We ran PBE on In3Ga4AlN8 [Pm] and found that its average distance from the N site to its 4 nearest neighbors is 2.046 angstrom.
We ran PBEsol on InGa3Al3N7 [Cm] and found that its average distance from the N site to its 4 nearest neighbors is 1.957 angstrom.
We ran PBEsol on In2Al2GaN5 [C2] and found that its average distance from the N site to its 4 nearest neighbors is 2.012 angstrom.
When GaIn3N4 [#6] is calculated with PBE, the average distance from the N site to its 4 nearest neighbors is 2.136 angstrom.
When Al3In3NSb5 [#6] is calculated with PBEsol, the average distance from the N site to its 4 nearest neighbors is 2.156 angstrom.
We ran PBEsol on AlIn2NSb2 [#8] and found that its average distance from the N site to its 4 nearest neighbors is 2.164 angstrom.
When Al2In4P3N3 [#8] is calculated with PBEsol, the average distance from the N site to its 4 nearest neighbors is 2.142 angstrom.
When MoWP3N [#8] is calculated with r2SCAN, the average distance from the N site to its 4 nearest neighbors is 2.198 angstrom.